We ran r²SCAN on Cu2Ge3Te2I4 (P-3m1) and found that its net spin moment is 0.00 Bohr magnetons per atom. We ran PBEsol on YPd2Si (Pnma) and found that its compression modulus is 142 GPa. We ran r²SCAN on CuAu2Zn (Fm-3m) and found that its mean atomic volume is 15.0 Å3/atom. When BCT-zinc monoxide is calculated with HSE06, the calculated Eg (direct) is 2.53 eV. Experimentally, ZnO (hexagonal, P63mc) has a band gap of 3.35 eV. We ran r2SCAN+rVV10 on the (111) face of potassium ethanedioate (K2C2O4) (Pbam) and found that its ionization potential (IP) is 5.14 eV. We ran r²SCAN on BaThS3 (Pnma) and found that its ΔHf is -2.39 eV per atom. We ran r²SCAN on Hf2ZnGaGe2 (Immm) and found that its ρ is 10.12 g/cm3, its decomposition energy (negative if stable) is 106 meV per atom, its cohesive energy of the solid is 4.53 eV per atom and its electronic density of states at the Fermi level N(EF) is 0.26 per eV per atom. When Ti3Zn2N2 (P-3m1) is calculated with r²SCAN, the compression modulus is 155 GPa. We ran r2SCAN+rVV10 on NaSi13C12H9 (P1) and found that its EST (hole) is 0.64 eV and its energy of the self-trapped hole level above the valence band maximum is 1.50 eV. When beta-NaLiSO4 (P31c) is calculated with r²SCAN, the rigidity modulus is 25 GPa and the modulus of elasticity in tension is 64 GPa. When KTi4Ta14Re16Bi4 (P4/mmm) is calculated with r²SCAN, the calculated band gap is 0.00 eV. When the (01-13) surface of MgHfAs2 (P-3m1) is calculated with r²SCAN, the surface energy is 1.00 J/m^2.